First-principles data

formula & system & theory & remark & solution energy (taking up wurtzite ZnO and giving off rutile TiO2) [eV per Zn] & ΔE$_{vac}$(doped) − ΔE$_{vac}$(undoped) with ΔE$_{vac}$ taken as dopant-side face minus far face [eV] \\
\hline
a free-standing (101) film of 6 cation layers cut from anatase (I41/amd) TiO2 & 2×1 cell, bare, doped with 1 Zn for Ti and 1 O vacancy per 39 Å² cell, dopants in the second cation layer & r2SCAN on r2SCAN+rVV10 geometries & not checked against measurements & 1.605 & -0.32 \\